Calculated properties

free-standing (100) slab of polar orthorhombic (Pca21) HfO2 with 6 cation layers, polar axis c, 1×2 cell, bare, doped with 1 N for O and 1 F for O per 51 Å² cell, dopants in the middle layers by PBEsol on r2SCAN+rVV10 geometries (remark: not checked against measurements; the doped film is only metastable) => solution energy (taking up HF and NH3 and giving off H2O) 1.904 eV per N, magnitude of the change on doping in the vacuum-level step 0.10 eV